- monoclinic HfSn2GeN4 (space group Cm): CAM-B3LYP theoretical direct band gap 5.140 eV
- Tl2PdCl3Br (space group Amm2), -0.8% uniaxial strain along [001]: r2SCAN theoretical direct band gap 1.598 eV
- trigonal HfAgCsF6 (space group P312): HSE12 theoretical direct band gap 6.059 eV
- Bi2OSe2 (space group C2/m), on the lattice of Bi2OS2: HSE06+D3(BJ) theoretical direct band gap 1.232 eV
- Cs2KRbAu2P2 (space group Pm): HSE06 theoretical direct band gap 1.451 eV
- cubic FeNbP (space group F-43m): HSE06 theoretical direct band gap 2.207 eV
- rhombohedral TlK2AsCl6 (space group R3): r2SCAN theoretical direct band gap 2.500 eV
- half-Heusler FeVSb, uniaxial ε_[001] = +1.5%, ε⊥ = 0: PBEsol theoretical direct band gap 0.925 eV